α-cristobalite SiO₂(101) with a single-silanol density of 4.9 nm⁻², band of the bend of OH bonded to Si (mixed with the Si-O stretch of OH bonded to Si; motion of the slab's own bonds; 2 modes per cell) at the reacting site before the step O-H* + SiPh(OMe)3 → O-SiPh(OMe)2* + MeOH, cell area 1.6 nm²
functional: r²SCAN+rVV10
remark: not checked against measurements
infrared intensity (per cell, field normal to the surface): 2.9 km/mol